compound, symmetry, case, functional, ionisation energy by G0W0 at the most stable face [eV], electron affinity by G0W0 [eV]
Ba12Ga3AlTe2O24, Cmmm, (010) surface, band alignment in G0W0 (on r²SCAN's bands), 4.36, 0.05